Relaxed structures from a DFT study of interstitial B at the C core of the Lomer edge dislocation in SiC (F-43m)

They can include metastable forms and reference structures, such as a clean host or a free molecule. Learned potentials proposed many of the starting structures, and made any amorphous part.

The defect in the dipole's cell (BC280Si280, charge +3), relaxed in r2SCAN:
561
Lattice="15.3561 -15.482 -1.5404 15.3562 15.482 1.5401 0 0 12.3218" pbc="T T T"
Si 15.361 -13.814 0.004
C 16.998 -12.72 0.002
C 13.958 -12.645 0.003
Si 15.762 -9.396 0.001
Si 18.838 -9.436 0.001
Si 12.752 -9.321 0.003
Si 9.734 -9.217 -0.001
C 14.285 -8.267 0
C 17.32 -8.302 0
C 20.436 -8.344 0
C 8.188 -8.208 -0.001
C 11.274 -8.218 -0.001
Si 6.648 -5.171 0
Si 9.725 -5.172 0
Si 12.732 -5.083 -0.001
Si 15.723 -4.996 -0.001
Si 18.807 -4.952 -0.001
Si 21.956 -4.873 0
Si 25.132 -4.873 0.001
C 8.188 -4.185 0
C 5.179 -4.067 0.001
C 11.196 -4.066 -0.001
C 14.154 -3.909 -0.001
C 17.198 -3.861 -0.001
C 20.319 -3.789 -0.001
C 26.768 -3.79 0.001
C 23.544 -3.68 0
Si 7.036 -1.053 0.001
Si 9.337 -1.052 0
Si 4.207 -0.679 0.001
Si 12.164 -0.677 -0.001
Si 1.188 -0.584 0.002
Si 15.185 -0.583 -0.001
Si 18.216 -0.525 -0.001
Si 28.871 -0.525 0.002
Si 21.224 -0.416 0
Si 25.864 -0.417 0.001
C 15.09 -14.901 1.541
Si 14.1 -11.56 1.546
Si 17.145 -11.627 1.543
C 18.773 -10.556 1.542
C 15.681 -10.487 1.542
C 12.698 -10.371 1.546
Si 8.187 -7.194 1.54
Si 11.275 -7.197 1.541
Si 14.292 -7.202 1.541
Si 17.327 -7.193 1.541
Si 20.435 -7.196 1.541
Si 23.544 -7.196 1.54
C 6.641 -6.187 1.541
C 9.735 -6.187 1.54
C 12.778 -6.127 1.54
C 15.785 -6.084 1.541
C 18.862 -6.072 1.541
C 21.987 -6.022 1.54
Si 8.187 -3.184 1.541
Si 5.253 -3.028 1.542
Si 11.12 -3.027 1.54
Si 14.021 -2.828 1.541
Si 17.065 -2.768 1.543
Si 20.212 -2.68 1.547
Si 26.876 -2.68 1.549
Si 23.545 -2.525 1.523
C 6.771 -2.056 1.542
C 9.603 -2.055 1.541
C 3.944 -1.758 1.542
C 12.43 -1.756 1.54
C 15.436 -1.667 1.539
C 18.512 -1.611 1.539
C 28.575 -1.612 1.542
C 21.693 -1.461 1.532
C 25.394 -1.462 1.534
Si 6.259 1.443 1.542
Si 10.114 1.444 1.541
Si 3.082 1.605 1.543
Si 13.291 1.606 1.541
Si 16.369 1.669 1.541
Si 19.37 1.765 1.545
Si 27.718 1.765 1.547
C 8.188 2.415 1.541
C 4.8 2.659 1.542
C 11.575 2.659 1.541
C 14.733 2.761 1.541
C 17.774 2.837 1.542
C 23.544 3.276 1.518
Si 6.626 5.957 1.541
Si 9.749 5.957 1.541
Si 12.892 6.046 1.541
Si 15.969 6.087 1.541
Si 18.979 6.161 1.542
Si 21.998 6.265 1.539
C 8.188 7.124 1.541
C 11.295 7.138 1.541
C 14.411 7.179 1.541
C 17.446 7.214 1.542
C 20.458 7.264 1.54
Si 18.998 10.399 1.541
Si 12.924 10.53 1.541
Si 16.008 10.486 1.542
C 14.533 11.62 1.542
C 17.576 11.572 1.542
Si 22.182 2.121 1.606
Si 24.907 2.121 1.607
C 20.645 3.064 1.555
C 26.443 3.064 1.556
Si 15.334 -13.818 3.083
C 13.929 -12.653 3.081
C 16.983 -12.724 3.082
Si 15.76 -9.396 3.083
Si 18.837 -9.436 3.082
Si 12.751 -9.321 3.085
Si 9.731 -9.22 3.08
C 14.284 -8.267 3.083
C 17.319 -8.302 3.082
C 20.436 -8.343 3.081
C 8.188 -8.208 3.079
C 11.272 -8.219 3.08
Si 6.648 -5.172 3.081
Si 9.725 -5.172 3.081
Si 12.732 -5.083 3.081
Si 15.725 -4.994 3.082
Si 18.81 -4.951 3.083
Si 21.961 -4.868 3.078
Si 25.127 -4.868 3.078
C 8.188 -4.186 3.081
C 5.179 -4.067 3.082
C 11.196 -4.066 3.08
C 14.155 -3.909 3.08
C 17.201 -3.861 3.082
C 20.323 -3.789 3.084
C 26.764 -3.79 3.085
C 23.544 -3.667 3.073
Si 7.035 -1.049 3.082
Si 9.338 -1.049 3.081
Si 4.194 -0.678 3.082
Si 12.178 -0.676 3.08
Si 1.149 -0.582 3.083
Si 15.224 -0.581 3.08
Si 18.325 -0.516 3.079
Si 28.762 -0.516 3.082
Si 21.514 -0.364 3.08
Si 25.574 -0.364 3.082
C 5.915 0.381 3.081
C 10.459 0.382 3.08
C 2.818 0.52 3.082
C 13.556 0.521 3.079
C 16.64 0.581 3.078
C 19.735 0.678 3.077
C 27.352 0.678 3.079
C 22.721 1.06 3.074
C 24.367 1.06 3.075
Si 8.187 3.59 3.082
Si 4.922 3.768 3.082
Si 11.453 3.769 3.081
Si 14.585 3.855 3.082
Si 17.631 3.922 3.084
Si 20.58 4.107 3.093
Si 26.508 4.107 3.095
Si 23.544 4.272 3.076
C 6.602 4.793 3.081
C 9.773 4.793 3.081
C 12.958 4.926 3.082
C 16.05 4.994 3.083
C 19.034 5.111 3.086
C 22.011 5.252 3.075
C 25.077 5.251 3.075
Si 11.296 8.286 3.082
Si 14.404 8.289 3.083
Si 17.439 8.281 3.083
Si 20.455 8.286 3.081
C 12.869 9.409 3.083
C 15.946 9.397 3.083
C 18.953 9.355 3.082
C 9.745 9.459 3.081
Si 14.666 12.714 3.086
Si 17.708 12.653 3.083
C 16.294 13.814 3.082
C 15.081 -14.904 4.622
Si 14.088 -11.566 4.622
Si 17.138 -11.629 4.622
C 18.77 -10.557 4.621
C 15.674 -10.491 4.621
C 12.684 -10.38 4.621
Si 8.187 -7.195 4.621
Si 11.274 -7.198 4.622
Si 14.293 -7.2 4.621
Si 17.328 -7.192 4.621
Si 20.437 -7.194 4.62
Si 23.544 -7.194 4.62
C 6.641 -6.187 4.622
C 9.734 -6.187 4.621
C 12.778 -6.127 4.62
C 15.787 -6.083 4.621
C 18.864 -6.071 4.622
C 21.989 -6.02 4.619
Si 8.187 -3.182 4.621
Si 5.25 -3.026 4.622
Si 11.123 -3.025 4.62
Si 14.03 -2.825 4.62
Si 17.084 -2.759 4.62
Si 20.243 -2.664 4.621
Si 26.845 -2.664 4.623
Si 23.545 -2.524 4.619
C 6.77 -2.055 4.622
C 9.604 -2.054 4.621
C 3.937 -1.758 4.622
C 12.437 -1.756 4.62
C 15.451 -1.666 4.619
C 18.544 -1.607 4.619
C 28.542 -1.608 4.622
C 21.759 -1.473 4.617
C 25.329 -1.473 4.618
Si 6.252 1.442 4.622
Si 10.12 1.443 4.621
Si 3.068 1.603 4.622
Si 13.305 1.603 4.62
Si 16.396 1.664 4.62
Si 19.421 1.757 4.621
Si 27.667 1.758 4.624
Si 22.251 2.079 4.626
Si 24.838 2.079 4.628
C 8.188 2.415 4.621
C 4.793 2.658 4.622
C 11.582 2.658 4.621
C 14.748 2.758 4.62
C 17.803 2.829 4.62
C 20.696 3.041 4.621
C 26.393 3.041 4.622
C 23.544 3.311 4.618
Si 6.626 5.957 4.621
Si 9.749 5.957 4.622
Si 12.894 6.046 4.622
Si 15.971 6.086 4.623
Si 18.98 6.162 4.624
Si 22.001 6.263 4.619
C 8.188 7.124 4.621
C 11.295 7.138 4.622
C 14.412 7.179 4.623
C 17.447 7.215 4.624
C 20.46 7.263 4.62
Si 18.998 10.399 4.623
Si 12.921 10.531 4.625
Si 16.006 10.487 4.624
C 14.529 11.62 4.625
C 17.575 11.572 4.624
Si 15.334 -13.818 6.162
C 13.929 -12.653 6.162
C 16.983 -12.724 6.162
Si 15.76 -9.397 6.16
Si 18.838 -9.436 6.16
Si 12.751 -9.321 6.158
Si 9.731 -9.22 6.163
C 14.284 -8.267 6.158
C 17.319 -8.303 6.16
C 20.437 -8.343 6.161
C 8.188 -8.208 6.163
C 11.272 -8.219 6.162
Si 6.648 -5.171 6.161
Si 9.726 -5.171 6.161
Si 12.734 -5.081 6.16
Si 15.729 -4.991 6.16
Si 18.816 -4.946 6.16
Si 21.965 -4.867 6.161
Si 25.123 -4.868 6.161
C 8.188 -4.185 6.161
C 5.178 -4.067 6.162
C 11.197 -4.066 6.16
C 14.159 -3.907 6.16
C 17.208 -3.857 6.16
C 20.332 -3.783 6.16
C 26.755 -3.783 6.162
C 23.544 -3.676 6.161
Si 7.034 -1.048 6.161
Si 9.338 -1.047 6.161
Si 4.19 -0.677 6.162
Si 12.182 -0.676 6.16
Si 1.141 -0.582 6.163
Si 15.232 -0.581 6.16
Si 18.339 -0.515 6.16
Si 28.748 -0.515 6.163
Si 21.537 -0.367 6.16
Si 25.551 -0.367 6.162
C 5.912 0.38 6.162
C 10.462 0.381 6.161
C 2.812 0.519 6.162
C 13.562 0.52 6.16
C 16.65 0.579 6.16
C 19.749 0.674 6.16
C 27.339 0.674 6.162
C 22.726 1.061 6.161
C 24.363 1.061 6.161
Si 8.187 3.59 6.161
Si 4.919 3.768 6.162
Si 11.456 3.768 6.161
Si 14.592 3.853 6.161
Si 17.643 3.917 6.16
Si 20.601 4.093 6.16
Si 26.487 4.093 6.162
Si 23.544 4.278 6.161
C 6.601 4.792 6.161
C 9.774 4.793 6.161
C 12.961 4.924 6.161
C 16.057 4.99 6.161
C 19.048 5.102 6.161
C 22.013 5.258 6.161
C 25.076 5.258 6.161
Si 11.294 8.288 6.161
Si 14.403 8.29 6.163
Si 17.438 8.283 6.162
Si 20.456 8.285 6.161
C 12.867 9.41 6.164
C 15.944 9.398 6.164
C 18.953 9.354 6.163
C 9.742 9.462 6.16
Si 14.647 12.722 6.163
Si 17.699 12.656 6.163
C 16.279 13.814 6.163
C 15.09 -14.902 7.704
Si 14.1 -11.56 7.699
Si 17.145 -11.627 7.7
C 18.773 -10.556 7.701
C 15.682 -10.488 7.7
C 12.698 -10.371 7.696
Si 8.187 -7.194 7.702
Si 11.276 -7.197 7.701
Si 14.293 -7.201 7.699
Si 17.328 -7.192 7.699
Si 20.437 -7.194 7.701
Si 23.544 -7.194 7.702
C 6.641 -6.187 7.702
C 9.735 -6.187 7.701
C 12.779 -6.127 7.7
C 15.787 -6.084 7.699
C 18.864 -6.071 7.699
C 21.989 -6.02 7.702
Si 8.187 -3.182 7.701
Si 5.25 -3.025 7.702
Si 11.123 -3.025 7.7
Si 14.031 -2.825 7.7
Si 17.084 -2.759 7.699
Si 20.243 -2.664 7.7
Si 26.845 -2.664 7.702
Si 23.545 -2.525 7.704
C 6.77 -2.055 7.701
C 9.604 -2.054 7.7
C 3.937 -1.758 7.703
C 12.437 -1.756 7.7
C 15.451 -1.666 7.7
C 18.544 -1.607 7.701
C 28.543 -1.608 7.703
C 21.759 -1.473 7.704
C 25.329 -1.473 7.705
Si 6.252 1.442 7.701
Si 10.12 1.443 7.7
Si 3.068 1.603 7.702
Si 13.305 1.604 7.7
Si 16.396 1.664 7.699
Si 19.421 1.757 7.698
Si 27.667 1.758 7.701
Si 22.251 2.078 7.694
Si 24.838 2.079 7.696
C 8.188 2.415 7.701
C 4.793 2.658 7.702
C 11.582 2.657 7.701
C 14.748 2.758 7.701
C 17.803 2.829 7.701
C 20.696 3.041 7.7
C 26.393 3.041 7.701
C 23.544 3.311 7.704
Si 6.626 5.957 7.701
Si 9.749 5.958 7.701
Si 12.893 6.046 7.701
Si 15.971 6.086 7.7
Si 18.981 6.162 7.697
Si 22.001 6.262 7.703
C 8.188 7.125 7.701
C 11.294 7.139 7.701
C 14.412 7.178 7.701
C 17.447 7.214 7.7
C 20.46 7.263 7.703
Si 18.996 10.401 7.702
Si 12.915 10.536 7.702
Si 16.001 10.491 7.702
C 14.523 11.624 7.703
C 17.572 11.573 7.703
Si 15.361 -13.814 9.241
C 16.998 -12.72 9.241
C 13.958 -12.645 9.24
Si 15.762 -9.396 9.24
Si 18.839 -9.436 9.241
Si 12.752 -9.321 9.24
Si 9.734 -9.217 9.243
C 14.285 -8.267 9.24
C 17.321 -8.302 9.24
C 20.437 -8.343 9.241
C 8.188 -8.208 9.242
C 11.274 -8.218 9.242
Si 6.648 -5.171 9.241
Si 9.726 -5.171 9.241
Si 12.733 -5.082 9.24
Si 15.725 -4.995 9.238
Si 18.81 -4.951 9.238
Si 21.961 -4.868 9.244
Si 25.127 -4.868 9.245
C 8.188 -4.185 9.241
C 5.178 -4.067 9.242
C 11.197 -4.066 9.24
C 14.156 -3.909 9.239
C 17.201 -3.862 9.237
C 20.323 -3.789 9.237
C 26.764 -3.79 9.238
C 23.544 -3.667 9.25
Si 7.035 -1.049 9.241
Si 9.338 -1.049 9.241
Si 4.194 -0.677 9.242
Si 12.178 -0.676 9.24
Si 1.149 -0.582 9.243
Si 15.224 -0.581 9.24
Si 18.325 -0.516 9.24
Si 28.762 -0.516 9.243
Si 21.514 -0.364 9.24
Si 25.574 -0.364 9.242
C 5.915 0.381 9.242
C 10.459 0.382 9.241
C 2.818 0.52 9.243
C 13.556 0.521 9.241
C 16.64 0.581 9.242
C 19.735 0.678 9.243
C 27.352 0.678 9.245
C 22.721 1.06 9.248
C 24.367 1.06 9.248
Si 8.187 3.59 9.241
Si 4.922 3.768 9.241
Si 11.452 3.769 9.24
Si 14.585 3.855 9.239
Si 17.631 3.922 9.237
Si 20.58 4.107 9.228
Si 26.508 4.107 9.229
Si 23.544 4.271 9.246
C 6.602 4.793 9.241
C 9.773 4.793 9.241
C 12.957 4.926 9.24
C 16.05 4.994 9.24
C 19.034 5.111 9.236
C 22.011 5.251 9.247
C 25.077 5.251 9.247
Si 11.294 8.287 9.242
Si 14.403 8.289 9.241
Si 17.438 8.281 9.24
Si 20.455 8.286 9.241
C 12.867 9.41 9.24
C 15.944 9.397 9.241
C 18.952 9.355 9.242
C 9.742 9.462 9.243
Si 14.647 12.722 9.243
Si 17.699 12.656 9.242
C 16.279 13.814 9.243
Si 22.182 2.12 10.715
Si 24.907 2.12 10.716
C 15.149 -14.898 10.783
Si 14.105 -11.559 10.783
Si 17.149 -11.626 10.782
C 18.775 -10.555 10.782
C 15.685 -10.486 10.782
C 12.698 -10.374 10.782
Si 8.187 -7.193 10.781
Si 11.276 -7.196 10.782
Si 14.292 -7.202 10.781
Si 17.327 -7.193 10.781
Si 20.435 -7.196 10.781
Si 23.544 -7.196 10.782
C 6.64 -6.187 10.782
C 9.735 -6.187 10.781
C 12.779 -6.126 10.78
C 15.785 -6.084 10.78
C 18.863 -6.072 10.78
C 21.987 -6.022 10.782
Si 8.187 -3.183 10.781
Si 5.253 -3.027 10.782
Si 11.12 -3.027 10.78
Si 14.022 -2.828 10.779
Si 17.065 -2.768 10.777
Si 20.212 -2.68 10.773
Si 26.876 -2.68 10.775
Si 23.545 -2.525 10.799
C 6.771 -2.056 10.782
C 9.603 -2.055 10.781
C 3.944 -1.758 10.783
C 12.43 -1.756 10.781
C 15.436 -1.667 10.78
C 18.512 -1.611 10.78
C 28.575 -1.612 10.783
C 21.693 -1.461 10.789
C 25.394 -1.462 10.79
Si 6.259 1.443 10.781
Si 10.113 1.444 10.781
Si 3.082 1.605 10.782
Si 13.291 1.606 10.78
Si 16.369 1.669 10.778
Si 19.369 1.765 10.775
Si 27.718 1.765 10.778
C 8.188 2.415 10.781
C 4.8 2.659 10.782
C 11.575 2.659 10.781
C 14.733 2.761 10.78
C 17.774 2.837 10.779
C 20.645 3.064 10.766
C 26.443 3.064 10.767
C 23.544 3.276 10.804
Si 6.626 5.957 10.782
Si 9.749 5.957 10.782
Si 12.892 6.046 10.781
Si 15.968 6.087 10.78
Si 18.979 6.161 10.779
Si 21.998 6.265 10.782
C 8.188 7.124 10.782
C 11.295 7.138 10.782
C 14.41 7.179 10.781
C 17.446 7.214 10.781
C 20.458 7.263 10.782
Si 18.997 10.4 10.782
Si 12.921 10.53 10.78
Si 16.006 10.487 10.781
C 14.53 11.619 10.78
C 17.574 11.572 10.782
C 5.924 0.382 12.323
C 10.45 0.383 12.322
C 2.84 0.522 12.323
C 13.535 0.522 12.321
C 16.582 0.584 12.321
C 19.569 0.671 12.321
C 27.519 0.671 12.323
B 23.544 0.813 12.322
C 22.194 1.108 12.321
C 24.894 1.107 12.323
Si 8.187 3.59 12.322
Si 4.923 3.768 12.322
Si 11.451 3.769 12.322
Si 14.581 3.856 12.321
Si 17.626 3.923 12.321
Si 20.582 4.105 12.321
Si 26.506 4.105 12.323
Si 23.544 4.278 12.322
C 6.603 4.793 12.322
C 9.772 4.793 12.322
C 12.956 4.926 12.322
C 16.047 4.995 12.322
C 19.034 5.108 12.322
C 22.01 5.252 12.322
C 25.079 5.252 12.322
Si 11.296 8.286 12.322
Si 14.404 8.289 12.322
Si 17.438 8.281 12.322
Si 20.454 8.286 12.321
C 12.869 9.409 12.322
C 15.945 9.397 12.322
C 18.952 9.355 12.323
C 9.745 9.459 12.323
Si 14.666 12.714 12.32
Si 17.707 12.653 12.322
C 16.294 13.814 12.324
